Simulation summary

Calculations on HfMgZn$_2$ (space group #225) with HSE (remark: without LO-TO splitting) yield a highest zone-center phonon of 250 cm-1. With HSE, we obtain for As$_2$Ga$_3$In$_2$P$_3$ (space group #160) a formation energy of -0.39 eV/atom.